## InRu2Y3 (space group P4/mmm)
HISS results
volume: 21.8 A^3/atom

## Mo3TiC2P2 (space group P3m1)
MACE-MPA-0 (machine-learned potential) results
volume: 12.2 A^3/atom

## Pd2ScZn2 (space group C2/m), on the lattice of Mg2ScPd2
r²SCAN results
minimum optical phonon frequency ω_min at the Γ point (imaginary modes negative): 41.13 1/cm

## Ga2Au2Te3Se (space group C2), -2.4% biaxial strain in the (001) plane
r²SCAN results
E(ε) − E(0): 7.906 meV/atom
⟨σ_∥⟩ (tension positive): -1.848 GPa